[DFT-PBE] LaLuTe6 (lanthanum lutetium telluride), freestanding sheet (remark: doubtful: the cell and its end members may not have kept one structure): alloy formation energy referenced to the corresponding LaTe3 and LuTe3 sheets = 9.707 meV/atom